Calculated properties

According to r2SCAN+rVV10, CsTl3Br4 (space group Pm-3m) has a shear modulus of 6 GPa and a Young's modulus of 17 GPa.

According to the bands' velocities (r2SCAN, with PBEsol's spin-orbit correction), Pd2CuSn (space group P4/mmm) (spin-orbit: if heavy) has a plasma energy ħω_p (r2SCAN) of 6.40 eV.